{"formula": "orthorhombic Cs2ZnCl3F2", "sg": "Amm2", "xc": "r2SCAN meta-GGA", "remark": "doubtful: the cell and its end members may not have kept one structure", "mixing enthalpy with respect to P4/mmm Cs2ZnF5 and P4/mmm Cs2ZnCl5 [meV/atom]": -1.531}